First-principles data

At the r²SCAN+D3(BJ) level, Sb_Li in ferroelectric LiNbO₃ (1 in 8) (remark: doubtful: the moment doesn't fit the electron count, so bands are partly filled on this k-mesh) shows a computed widest gap near the Fermi level of 1.887 eV and a computed gap between filled and empty levels of 0.000 eV. Measurements on undoped LiNbO3 (R3c) find an optical gap of 3.78 eV (single crystal, indirect, non-reduced crystal, optical absorption).
At the GGA-PBEsol level, Ca₄PtAu (space group C2/c, No. 15) shows a volume of 28.1 Å³ per atom.